Computed values

Crystal	Space group	Method	Mean phonon frequency ⟨ω⟩ for La atoms [cm-1]	Mean phonon frequency ⟨ω⟩ for Cu atoms [cm-1]	Mean phonon frequency ⟨ω⟩ for O atoms [cm-1]
LaCu2O4	C2/c	DFT-r2SCAN	137	244	413